First-principles data

- ZrTi2O6 in Cm, electrons in the conduction band: HSE06 with spin–orbit coupling S at carrier concentration 1e+18 cm⁻³ and T = 300 K -636 uV/K, S at carrier concentration 1e+19 cm⁻³ and T = 300 K -438 uV/K, S at carrier concentration 1e+20 cm⁻³ and T = 300 K -245 uV/K, S at carrier concentration 1e+21 cm⁻³ and T = 300 K -86 uV/K
- SbP3O9 in Cc, electrons in the conduction band: r2SCAN with spin–orbit coupling S at carrier concentration 1e+18 cm⁻³ and T = 300 K -584 uV/K, S at carrier concentration 1e+19 cm⁻³ and T = 300 K -387 uV/K, S at carrier concentration 1e+20 cm⁻³ and T = 300 K -202 uV/K, S at carrier concentration 1e+21 cm⁻³ and T = 300 K -73 uV/K